DFT-PBEsol gives ordered Sc0.5Ga0.5N in P4/mmm a relative energy vs. R-3m ordering of 59.00 meV per atom.

DFT-PBEsol predicts that RhCo in Fd-3m (remark: doubtful: it includes the strain energy of another functional's geometry) has a relative energy vs. R-3m ordering of -12.12 meV per atom.

DFT (LDA) gives CoCu in Fd-3m (remark: doubtful: it includes the strain energy of another functional's geometry) a relative energy vs. R-3m ordering of -4.003 meV per atom.

MACE-MPA-0 (machine-learned potential) gives ZrTaC2 in Fd-3m a relative energy vs. R-3m ordering of -1.908 meV per atom.

DFT (LDA) gives PtCu in C2 (remark: doubtful: it includes the strain energy of another functional's geometry) a relative energy vs. R-3m ordering of 61.12 meV per atom.

B3LYP gives BaSrO2 in R-3m (P2/m order) (remark: doubtful: it includes the strain energy of another functional's geometry) a relative energy vs. R-3m ordering of -0.023 meV per atom.

BLYP predicts that CoNi in Fd-3m (remark: doubtful: it includes the strain energy of another functional's geometry) has a relative energy vs. R-3m ordering of 0.529 meV per atom.

hybrid DFT (HSE06) gives ordered SnS0.5Se0.5 in Fd-3m (remark: doubtful: it includes the strain energy of another functional's geometry) a relative energy vs. R-3m ordering of 0.012 meV per atom.

DFT-PBE predicts that ordered Sn0.5Ge0.5Te in Fd-3m (remark: doubtful: it includes the strain energy of another functional's geometry) has a relative energy vs. R-3m ordering of -0.069 meV per atom.

PET-OMAD-S (machine-learned potential) gives HfWC2 in Fd-3m a relative energy vs. R-3m ordering of -0.666 meV per atom.

PET-OMat-S (machine-learned potential) gives AuAg in Imma a relative energy vs. R-3m ordering of -11.52 meV per atom.

EAM (force field) gives PtAu in Fd-3m a relative energy vs. R-3m ordering of 5.915 meV per atom.

GFN1-xTB (tight binding) gives Ag2ClBr in Fd-3m a relative energy vs. R-3m ordering of 0.303 meV per atom.

MACE-MPA-0 (machine-learned potential) gives cobalt monoaluminide in Imma a relative energy vs. R-3m ordering of -6.982 meV per atom.

DFT-PBE gives AgIn in P2/m (remark: doubtful: it includes the strain energy of another functional's geometry) a relative energy vs. R-3m ordering of -2.007 meV per atom.

EAM (force field) predicts that MgAl in Fd-3m has a relative energy vs. R-3m ordering of 0.235 meV per atom.